Formula  Symmetry  Case  Functional  Remark  Result
O(2×2)/Ru(0001) surface with hcp-site O at 1/4 ML coverage  -  O atom (bonded to P, and to Ru of the surface) of intact adsorbed BuPO3H2, surface coverage 0.57 nm⁻²  r2SCAN+rVV10  -  length of the O–P bond 1.51 Å; adsorbate–surface O–Ru bond length 2.08 Å; height h above the top non-H atom of the adsorbate-free slab 0.9 Å
first intermediate in the cleavage of the Si–O bond of the SiO2 cluster model SiF3-OSiH3 by HF2⁻ in water  -  2 further explicit waters, etchant at 1 mol/L, associative path; at this point: adduct  ωB97M-V/SMD//B3LYP-D4  -  bond order (Wiberg) of the Si–O linkage to the departing fragment 0.67; IAO net charge q(Si) of the central atom 2.05 e; partial charge on the leaving oxygen from intrinsic atomic orbital analysis -1.01 e
monoclinic hafnium dioxide  P2_1/c  C substituting for O paired with Y substituting for Hf, charge +2, spin 1/2, on the O site with 3 Hf at a mean 2.08 Å, about C1 symmetry, nucleus: Hf with 6 O at 2.06 to 2.22 Å and 1 C at 2.30 Å, 2.3 Å from the atom with the most spin  r2SCAN on HSE06 geometries  -  ∫(ρ↑ − ρ↓) dV over the atom's Voronoi cell 0.096 electrons
SiH2Cl2* → SiHCl2* + H* step on Si-terminated t-WSi2(112) at a CO precoverage of 9.6 nm⁻²  -  simulation cell of 1.24 nm² in the surface plane  RPBE//rev-vdW-DF2  the surface itself rearranges; the layer rearranges into a lower form than its reference; the layer has a lower arrangement that the search missed; counts from the reactant's rearranged layer; the top may be too high, as its layer is in a higher form than the reactant's; the search may have missed a lower arrangement of the layer; may include a further rebuilding of the surface; the layer is metastable; only an estimate, as no saddle converged; the reactant is unbound in this method, so this means little  E_a from the adsorbed reactant 2.41 eV
4H-carborundum  -  antisite Si on the C sublattice paired with F in an interstitial position, quasi-cubic (k) C site, total magnetic moment 1 μB for q = +2 and 0 μB for q = +1, metastable configuration for q = +1  HISS  one charge is never the lowest (negative U)  mass-weighted displacement ΔQ between charge states +2 and +1 1.80 amu^½ Å; largest atomic displacement between the +2 and +1 charge states 0.22 Å
beta-trisilicon tetranitride  P6_3/m  Mg substituting for Si paired with Ti substituting for Si, spin state with total moment 1 μB for defect charge -1 and 0 μB for defect charge -2  r2SCAN  -  mass-weighted displacement ΔQ between charge states -1 and -2 0.95 amu^½ Å; largest atomic displacement between the -1 and -2 charge states 0.09 Å
reaction Al(N(CH3)2)3* + ZrCp2Cl2* → Al(N(CH3)2)3Cl* + ZrCp2Cl* on Al-terminated D023-ZrAl3(110)  -  -  rev-vdW-DF2  this method missed its lab check  E_TS − E_IS, with the reactants adsorbed separately as the initial state 1.24 eV
glassy La2O3  -  reaction La-O + NH3 → La-NH2 + H-O of one molecule with one La-O bond, at one representative 2.36 Å La–O bond, attacked La coordinated by 6 O, leaving O by 4 La at 100°, 120° and 133° to that bond  transition-state theory on r2SCAN+rVV10  not checked against measurements; a learned potential made the glass; other bonds change too; the search is unsure in glasses with a metal; the attacked bond doesn't fully break; a higher saddle may lie on the way; no tunnelling or back reaction  log₁₀ k_eff (effective rate per bond in s⁻¹, equilibrium with 1 bar gas, 400 °C) -2.5; log₁₀ k_eff (effective rate per bond in s⁻¹, equilibrium with 1 bar gas, 900 °C) 0.7
amorphous indium gallium zinc oxide with an atomic ratio of In:Ga:Zn = 5:1:6  -  30 In atoms, defect-free quenched configuration #6  r2SCAN  not checked against measurements; a learned potential made the glass  mean In 1s core-level binding-energy shift in the initial-state approximation for the 17 sites bonded to 5 O, with respect to the mean of all In sites 0.12 eV; mean In 1s core-level binding-energy shift in the initial-state approximation for the 13 sites bonded to 6 O, with respect to the mean of all In sites -0.16 eV
zinc-blende gallium monophosphide  -  Si substituting for Ga paired with H in an interstitial position, charge state 0, C_3v symmetry  HSE06 at r2SCAN's lattice  -  bond length r(Si–H) at the defect centre (64-site cell, one-point Brillouin-zone sampling) 1.540 Å
volume diffusion of Ta in fcc Ir  -  -  PBEsol  the same calculation in r2SCAN missed its lab check  Q = E_f + E_m (E_f = 0 if no defect must form) 4.73 eV
otherwise H-terminated Si(110)  -  reaction F* + H* → HF(g) (recombinative desorption) at two top atoms that face each other across a trough (Ge-F and Ge-H), 1.25 nm² slab cell  rev-vdW-DF2//r2SCAN+rVV10  r2SCAN+rVV10 missed its lab check on barriers  forward activation energy 1.68 eV; backward barrier from the adsorbed products -0.08 eV; energetic span of the reaction path, desorption included (largest rise from any state to a later one) 1.98 eV
α-aluminium oxide  R-3c  C substituting for Al paired with Ca substituting for Al, charge -1, spin 1/2, about C1 symmetry, nucleus: Al with 6 O at 1.83 to 1.97 Å, 2.7 Å from the atom with the most spin  r2SCAN on HSE06 geometries  the isotropic part lacks core polarization  isotropic hyperfine parameter a for ²⁷Al 34.2 MHz; ²⁷Al dipolar hyperfine coupling b (A_∥ = a_iso + 2b) 2.35 MHz
the reaction 2 Ti(N(CH3)2)2Cl2(g) + 4 SiH2I2(g) → TiSi2(s) + TiCl4(g) + 2 SiI4(g) + 4 CH3NCH2(g) + 6 H2(g)  -  -  rev-vdW-DF2  this method missed its lab check, putting depositions too far uphill  electronic reaction energy ΔE_r 5.48 eV; Δ_rG at 200 °C, p_i = 1 bar for every gas 0.81 eV; Δ_rG at 300 °C, p_i = 1 bar for every gas 0.01 eV; Δ_rG at 400 °C, p_i = 1 bar for every gas -0.80 eV
surface reaction Hf(NH2)Br4(ads) → Hf(HBr)(NH)Br3(ads) on HfN(100) with Hf/N termination  -  -  harmonic transition-state theory on RPBE//rev-vdW-DF2  -  log10 k_f(200 °C) in s⁻¹ -3.1; log10 k_f(300 °C) in s⁻¹ -0.1; log10 k_f(400 °C) in s⁻¹ 2.1; log10(k_rev/s⁻¹) at 300 °C 12.3
amorphous SiO2 with a surface OH density of 4.1 nm⁻²  -  C atom (in C8H20HfN2; bonded to 2 H, N and C; one of 4 alike) of the adsorbed product of the step O-H* + O-Hf(NEt2)3* → (O)2Hf(NEt2)2* + HNEt2 (earlier: Hf(NEt2)4 binds at O-H and loses NEt2 as HNEt2), surface coverage 0.69 nm⁻²  PBEsol ΔSCF on r2SCAN+rVV10 geometries  not checked against measurements; one small patch, and a learned potential made the glass; the surface is metastable, as it has a lower form; the product may have lower forms  core-level C 1s binding-energy shift (relative to C bonded to 2 H, N and C in gaseous Hf(NEt2)4, a mean over 8 such atoms) -0.13 eV